Computed values

When orthorhombic ZrPtGe(001) in Pnma (15.3 Å film) is calculated with hybrid DFT (HSE06), the mean density of states in a window of roughly ±0.2 eV centred on E$_{F}$ is 0.243 states/eV per atom.
When monoclinic Sr$_{2}$Pt$_{2}$Al$_{3}$(100) in C2/m (9.7 Å film) is calculated with SOGGA, the mean density of states in a window of roughly ±0.2 eV centred on E$_{F}$ is 0.540 states/eV per atom.